DFT results

| formula | space group | system | expt. | theory | remark | result |
|---|---|---|---|---|---|---|
| Cd1 Cu2 S2 Se2 Si1 | P1, No. 1 | - | - | r²SCAN | - | electron effective mass 0.16 m_e |
| Ag1 La1 Se3 Sr1 | C2/m, No. 12 | neutral silver antisite on the lanthanum site (Ag_La), 36-atom cell, from the pure elements | - | r²SCAN | doubtful: it includes the strain energy of another functional's geometry | formation energy 6.71 eV |
| LuO2 | C2/m | (010) surface, 3.6 Å film | - | r2SCAN+SOC | - | surface energy 1.43 J/m2 |
| Cs2 F6 Fe1 Rb1 (110) | Fm-3m, No. 225 | 6.5 Å film | - | r2SCAN+rVV10 | - | magnetic moment 0.50 μB/atom |
| In6PAs2Sb3 | P1 | Ga substituting for In (site 5 of 6), 1 in 12 | - | r2SCAN+rVV10 | - | substitution energy -0.11 eV |
| Bi2 O2 Se1 (100) | C2/c, No. 15 | 8.3 Å film | Bi2 O2 Se1 (I4/mmm): ionisation energy = 5.1 eV (n-type, valence band level) | BEEF-vdW | - | ionization potential 4.79 eV |
| InGe6Te8 | R-3 | - | - | HSE | - | calculated band gap 0.00 eV |
| Mn1 Se4 Y2 | I4_1/amd, No. 141 | indium-on-manganese substitution (In_Mn), 1 in 4 | - | GGA-PBEsol | - | substitution energy -0.19 eV |